DFT results

Compound; System; Theory; Ga-As distance (bond to the leaving group) [Å]
intermediate in aqueous Cl2 oxidation of the Ga-As bond in the Ga(OH)2(H2O)-AsH2 GaAs cluster model; "3 further explicit waters, etchant at 1 mol/L, multistep oxidation; at this point: with the bond whole and no new group other than water on the metal after the oxidant has split"; B3LYP-D4/C-PCM; 2.556